Within HSE06 on r2SCAN geometries, Si (Fd-3m) (in uniaxial strain normal to (100), lateral lattice held) (remark: on a coarse k-mesh that may miss the band edges) is found to have an E$_g$ at the highest stress reached with r2SCAN of 0.00 eV.

Within rev-vdW-DF2, CH$_3$CH$_2$CH$_3$ on the (110) surface of molybdenum is found to have a zero-point energy change on adsorption (ΔZPE) of -0.03 eV, a sum of net atomic Bader charges over the adsorbate of -0.06 e, a change in work function due to adsorption of one adsorbate per 1.12 nm² of -0.45 eV and a top harmonic vibrational frequency of the adsorbed species of 3002 1/cm.

Dichlorobis(cyclopentadienyl)hafnium adsorbed on a full inhibitor layer of aniline (bound by aniline → C6H6N* + ½ H2; 5.4 per nm²), less one molecule per cell, on bare Cu(111) (1.48 nm² cell, gas at 10 Pa) was studied in transition-state theory on rev-vdW-DF2//r2SCAN+rVV10 (remark: not checked against measurements; with estimated vibrations), where its log10 θ$_{eq}$ of the intact molecule at 250 °C, neglecting reactions equals -9.0.

A Hf atom (in Cl2Hf; bonded to 2 Cl, and to 4 O of the surface) of the adsorbed product of the step HfCl3* → HfCl2* + Cl* (earlier: HfCl4 dissociates at its bond to Cl) on clean α-Al$_2$O$_3$(0001) surface (coverage 0.73 per nm²) was studied in PBEsol ΔSCF on r2SCAN+rVV10 geometries (remark: its lab check passed, but had no case like this; its calibration, in a metal, may not carry over; the product may have lower forms; less sure for a transition metal in a compound), where its Hf 4f7/2 XPS peak position on a binding-energy scale zeroed at the adsorbate-free surface's vacuum level and calibrated with one measured line equals 22.17 eV.

Within RPBE on r2SCAN geometries, substitutional Ir on the Ti site in amorphous Ti$_{47}$N$_{33}$O$_{20}$ (mean over sites) (remark: not checked against measurements; a learned potential made the glass) is found to have an E$_f$ of the substitutional defect relative to bulk Ir and bulk Ti of 3.54 eV.

Within r2SCAN+rVV10, a full inhibitor layer of butanal (bound by butanal → C4H7O* + H*) on clean C54-TiSi$_2$(001) (1.57 nm² cell, 3.8 molecules per nm²) (remark: the slab has a lower form) is found to have a widest opening diameter with the most weakly bound molecule removed of 3.1 angstrom, a fractional coverage based on van der Waals radii of 0.89, a maximum opening diameter of 2.0 angstrom and a mean molecular height above the surface, measured to the topmost atom of 5.3 angstrom.

The reaction O-[C4H12NSi]* + Zr(NMe2)4 → O-Zr(NMe2)3* + [C4H12NSi]NMe2 (Zr(NMe2)4 = tetrakis(dimethylamido)zirconium) at a full inhibitor layer of bis(dimethylamino)dimethylsilane (bound by SiMe2(NMe2)2 + H* → SiC4H12N* + C2H7N; 2.1 per nm²) on a-SiO$_2$ slab with 4.1 surface OH per nm² (1.45 nm² cell, gas at 10 Pa) was studied in transition-state theory on rev-vdW-DF2//r2SCAN+rVV10 (remark: not checked against measurements; an unconfirmed saddle; one patch of a glass that a learned potential made; the slab has a lower form; with estimated vibrations), where its log k (base 10, k in s⁻¹) for the surface reaction from the adsorbed state at 250 °C equals -10.6.

Within PBEsol, the ledge along [$\bar{1}$2$\bar{1}$0] characteristic of vicinal planes tilted towards (0001) from the (10$\bar{1}$1) face of Ru (P6$_3$/mmc) (unreconstructed, terrace ending in a close pair of planes, one layer high, from the vicinal (30-34) surface with terraces 15.6 Å wide, second lowest-energy edge termination in PBEsol, whose least coordinated atom is Ru with 7 neighbours, for the Ru atom with 7 neighbours within 3.15 Å) is found to have an outward relaxation perpendicular to the vicinal surface relative to the bulk-terminated position of -0.13 angstrom, an average change from bulk in the lengths of bonds to neighboring atoms of -2.3 % and a centre of the occupied d band (ε$_d$ − E$_F$) of -2.51 eV.

Within PBEsol, the band of the torsion of CH3 bonded to Si (one mode per cell) at the reacting site after the step O-H* + SiMe2(NMe2)2 → O-SiMe2(NMe2)* + HNMe2 on hydroxylated m-HfO$_2$($\bar{1}$11) with 2.3 terminal and 2.3 bridging OH groups per nm² (1.3 nm² cell) (remark: not checked against measurements; the product may have lower forms; less sure, as it couples to atoms that were held) is found to have a surface-normal component of the infrared intensity per cell of 0.4 km/mol.

Within PBEsol + dilute-defect thermodynamics, interstitial Si in YSi (Cmcm) (in an open site, not as a dumbbell, lowest such form found) (remark: not checked against measurements) is found to have an apparent activation energy of defect formation at 300 °C in the perfectly stoichiometric compound of 2.86 eV, an effective defect formation energy E$_f$,eff from the local Arrhenius slope of concentration at 300 °C, off-stoichiometric with 0.2 at.% excess Si of 1.60 eV and an effective defect formation energy E$_f$,eff from the local Arrhenius slope of concentration at 300 °C, off-stoichiometric with 0.2 at.% excess Y of 5.16 eV.

The etch step *AlBr + *Br → AlBr2(g) (the Al is an adatom, and takes Br from the terrace) on Al(111) with a terrace Br density of 3.6 per nm² (1.10 nm² cell) was studied in r2SCAN+rVV10 (remark: not checked against measurements; another form of the site takes a further ligand with no barrier), where its energy change of the surface reaction up to the adsorbed products, without desorption equals -0.44 eV.

the gas-phase reaction SiCp(OMe)3 → Si(OMe)3 + Cp was studied in PBE0-D3(BJ) (remark: not checked against measurements), where its bond dissociation enthalpy (BDE) at 298 K equals 320.9 kJ mol⁻¹ and its reaction entropy at 298 K and 1 bar equals 199 J/(mol K).